Calculated properties

Task: estimate the r²SCAN result for Ca5Au4Bi (space group P4/mmm).
Answer: calculated band gap 0.00 eV

Task: estimate the HSE result for La2CuGeN (space group P21/m).
Answer: calculated band gap 0.00 eV

Q: What does HSE give for CaBe2Ge2-type SrPt2As2?
A: The calculated band gap is 0.00 eV.
When SrPt2As2 (P4/nmm) is measured, the band gap is 0 eV (CaBe2Ge2 type, a metal, no gap).

Task: estimate the HSE result for FrU(PO4)2 (space group P-3m1).
Answer: calculated band gap 4.00 eV

Q: What does HSE give for Sr2RhTiO6 (space group C2/m)?
A: The calculated band gap is 0.00 eV.

Task: estimate the r²SCAN result for V4GaGe (space group P4/mmm).
Answer: calculated band gap 0.00 eV

Q: What does HSE give for Ca2FeTaO6 (space group P21/m)?
A: The calculated band gap is 3.44 eV.

Task: estimate the r²SCAN result for SrCaCuAs2 (space group Cmc21).
Answer: calculated band gap 0.00 eV

Task: estimate the HSE result for (NH4)2VOF4·H2O (space group P21/c).
Answer: calculated band gap 4.46 eV

Task: estimate the r²SCAN result for Cs3KCd2Pb2 (space group Pm).
Answer: calculated band gap 0.49 eV

Task: estimate the r²SCAN result for LaMnFeSi2 (space group I-4m2).
Answer: calculated band gap 0.00 eV

Q: What does HSE give for BaSn2S3 (space group P21/m)?
A: The calculated band gap is 1.85 eV.